Simulation summary

## Y2Ir4AlSn3 (P-4m2)
r2SCAN results
distance between the nearest iridium and tin atoms: 2.57 angstrom
distance between the nearest iridium and aluminum atoms: 2.59 angstrom
distance between the nearest yttrium and tin atoms: 3.29 angstrom

## Ca2Pt3Ge5 (Ibam)
r2SCAN results
platinum 5d occupation number per atom: 9.0
occupied Pt 5d band centre relative to E$_{F}$: -4.06 eV
germanium 4s occupation number per atom: 1.5
occupied Ge 4s band centre relative to E$_{F}$: -8.88 eV
germanium 4p occupation number per atom: 3.0
occupied Ge 4p band centre relative to E$_{F}$: -3.73 eV

## orthorhombic Ir$_{4}$Ag$_{2}$B$_{3}$ (Amm2, #38)
r2SCAN results
ħω_p: 5.30 eV
v$_{F}$,rms: 6.71 ×10⁵ m/s
electrical resistivity times electron MFP: 12.2 ×10⁻¹⁶ Ω m²
plasma frequency along the direction where it is lowest: 2.90 eV
largest intraband plasma frequency: 6.31 eV
ρλ product along the best axis: 8.68 ×10⁻¹⁶ Ω m²

## La2Au4AlGe3 (P-4m2)
r2SCAN results
lanthanum 5d occupation number per atom: 2.2
occupied La 5d band centre relative to E$_{F}$: -2.68 eV
lanthanum 4f occupation number per atom: 0.2
occupied La 4f band centre relative to E$_{F}$: -1.93 eV
gold 5d occupation number per atom: 9.5
occupied Au 5d band centre relative to E$_{F}$: -5.45 eV

## VMo2Te6 (C2/m)
r2SCAN+rVV10 results
ΔE$_{f}$: -0.3 eV/atom

## trigonal BaSnRuO$_{6}$ (P$\bar{3}$1c, #163), 119Sn Mössbauer effect
r2SCAN results
δ$_{IS}$ (Sn, rel. to CaSnO$_{3}$ or SnO$_{2}$): 0.32 mm/s
quadrupolar splitting for Sn: -0.87 mm/s
main component V$_{zz}$ of the EFG tensor at Sn: 10.4 ×10²¹ V/m²
EFG asymmetry parameter η at the Sn site: 0.22

## triclinic RbMnSeCl$_{6}$ (P1, #1)
r2SCAN+U+rVV10 results
main component V$_{zz}$ of the EFG tensor at Rb: 2.16 ×10²¹ V/m²
EFG asymmetry parameter η at the Rb site: 0.77
magnitude of the Rb quadrupole coupling constant: 6.97 MHz
max. NQR freq. (Rb): 3.81 MHz
main component V$_{zz}$ of the EFG tensor at Mn: 2.01 ×10²¹ V/m²
EFG asymmetry parameter η at the Mn site: 0.39

## orthorhombic Ca$_{2}$LaCu$_{2}$Zn$_{2}$Si$_{4}$ (Immm, #71)
r2SCAN results
main component V$_{zz}$ of the EFG tensor at Zn: -2.38 ×10²¹ V/m²
EFG asymmetry parameter η at the Zn site: 0.38
magnitude of the Zn quadrupole coupling constant: 7.02 MHz
max. NQR freq. (Zn): 2.05 MHz

## monoclinic Y$_{6}$TeSe$_{2}$S$_{3}$ (C2/m, #12)
r2SCAN results
DOS at E$_{F}$ with SOC: 0.32 per eV per atom

## tetragonal YZnSn$_{2}$ (P4/mmm, #123)
r2SCAN results
intensity reflection coefficient at 450 nm: 67 %
intensity reflection coefficient at 550 nm: 67 %
intensity reflection coefficient at 633 nm: 68 %
intensity reflection coefficient at 650 nm: 69 %

## tetragonal Ni$_{2}$ZnGa (P4/mmm, #123)
r2SCAN results
atomic volume: 12 Å^3/atom

## orthorhombic SrMgSi (Pnma, #62)
HSE06 results
calculated lowest direct bandgap: 0.39 eV
calculated E$_{gap}$ with SO coupling: 0.35 eV
calculated direct gap E$_{g}$,dir with spin-orbit coupling included: 0.37 eV

## orthorhombic RbLaCdTe$_{3}$ (Cmcm, #63)
r2SCAN+rVV10 results
splitting of the top two valence bands: 0.00 eV

## orthorhombic Sr$_{4}$Sn$_{2}$Se$_{9}$ (Pbam, #55), 119Sn Mössbauer effect
r2SCAN+rVV10 results
site-averaged isomer shift δ$_{IS}$ (CaSnO$_{3}$ or SnO$_{2}$ reference): 1.62 mm/s

## monoclinic RbLiRe$_{2}$O$_{8}$ (C2/m, #12)
r2SCAN results
splitting of the top two valence bands: 0.03 eV

## Cs3RbCd2Pb2 (Pm)
r2SCAN results
atomic volume: 47 Å^3/atom